Computed values

With r2SCAN, we obtain for Zn4Sn2SiGeN8 (P1) (-2% biaxial strain in the (001) plane) a directional harmonic mean hole mass ⟨1/mh*⟩⁻¹ of 0.502 m_e. With PBEsol+D3(BJ), we obtain for ordered Ga0.25Al0.75N (P-4m2) (remark: doubtful) a directional harmonic mean hole mass ⟨1/mh*⟩⁻¹ of 0.629 m_e. With PBEsol, we obtain for ordered Ga0.5Al0.5N (P3m1) (-1% isotropic strain within the (0001) plane) a directional harmonic mean hole mass ⟨1/mh*⟩⁻¹ of 0.602 m_e. Calculations on Sr3Si2As4 (C2/c) with LDA yield a directional harmonic mean hole mass ⟨1/mh*⟩⁻¹ of 0.347 m_e. With PBEsol, we obtain for Ga2AlAs3 (P3m1) (+1.2% isotropic strain within the (0001) plane) a directional harmonic mean hole mass ⟨1/mh*⟩⁻¹ of 0.133 m_e, an E(ε) − E(0) of 3.089 meV atom⁻¹ and a half-trace of the in-plane stress tensor (compression negative) of 1.878 GPa. With r2SCAN, we obtain for Zn3SeTe2 (P3m1) a directional harmonic mean hole mass ⟨1/mh*⟩⁻¹ of 0.300 m_e. Calculations on CaPbHf2O6 (P4/mmm) with LDA (remark: doubtful) yield a directional harmonic mean hole mass ⟨1/mh*⟩⁻¹ of 1.789 m_e. Calculations on Sr2NiMoO6 (I4/m) (+3% uniaxial strain along [100]) with PBEsol (remark: doubtful) yield a directional harmonic mean hole mass ⟨1/mh*⟩⁻¹ of 0.681 m_e. Calculations on ordered Ga0.75Al0.25Sb (Pmm2) with PBEsol (remark: doubtful: the gap is so narrow that the bands may be inverted) yield a directional harmonic mean hole mass ⟨1/mh*⟩⁻¹ of 0.071 m_e. With PBE, we obtain for ordered Zr0.5Ti0.5O2 (Pc) (-0.75% uniaxial strain parallel to [100]) (remark: doubtful) a directional harmonic mean hole mass ⟨1/mh*⟩⁻¹ of 2.718 m_e. Calculations on Mg3S2Te (P3m1) with r2SCAN yield a directional harmonic mean hole mass ⟨1/mh*⟩⁻¹ of 0.489 m_e. With PBEsol, we obtain for Sr2ZrSnO6 (Pmm2) (remark: doubtful) a directional harmonic mean hole mass ⟨1/mh*⟩⁻¹ of 1.356 m_e. Calculations on HfP2S6 (Fdd2) (+1% isotropic strain within the (001) plane) with r2SCAN yield a directional harmonic mean hole mass ⟨1/mh*⟩⁻¹ of 1.676 m_e, an E(ε) − E(0) of 0.224 meV atom⁻¹ and a half-trace of the in-plane stress tensor (compression negative) of 0.205 GPa. Calculations on Cd5SSe3Te (Imm2) with r2SCAN+rVV10 yield a directional harmonic mean hole mass ⟨1/mh*⟩⁻¹ of 0.259 m_e. With PBEsol, we obtain for Zr2GeSiO8 (I-4) (+2% isotropic strain within the (100) plane) a directional harmonic mean hole mass ⟨1/mh*⟩⁻¹ of 1.448 m_e. With PBE, we obtain for zinc metastannate (C2/m) (under 3 GPa pressure) (remark: doubtful: the differences between the cells may be largely numerical noise or rounding) a directional harmonic mean hole mass ⟨1/mh*⟩⁻¹ of 2.977 m_e. Calculations on Sn2ZrTiO6 (P4/mmm) with PBEsol yield a directional harmonic mean hole mass ⟨1/mh*⟩⁻¹ of 0.344 m_e. With PBEsol, we obtain for BaAl2TiO6 (R32) a directional harmonic mean hole mass ⟨1/mh*⟩⁻¹ of 0.963 m_e. With PBE+D3(BJ), we obtain for cubic cesium lead fluoride (Pm-3m) (under 2 GPa pressure) a directional harmonic mean hole mass ⟨1/mh*⟩⁻¹ of 0.325 m_e. With r2SCAN, we obtain for TiSiC2 (P3m1) a directional harmonic mean hole mass ⟨1/mh*⟩⁻¹ of 0.727 m_e. Calculations on ordered CdS0.5Se0.5 (Cm) with PBE yield a directional harmonic mean hole mass ⟨1/mh*⟩⁻¹ of 0.265 m_e. With PBEsol, we obtain for Ba3HfTi2O9 (Amm2) (+2.4% strain along [001], no Poisson relaxation) (remark: doubtful) a directional harmonic mean hole mass ⟨1/mh*⟩⁻¹ of 1.290 m_e. With PBEsol, we obtain for ScAlBN3 (P3m1) (remark: doubtful) a directional harmonic mean hole mass ⟨1/mh*⟩⁻¹ of 1.435 m_e. With LDA, we obtain for InAl2Sb3 (P3m1) (under 1.5 GPa pressure) a directional harmonic mean hole mass ⟨1/mh*⟩⁻¹ of 0.116 m_e.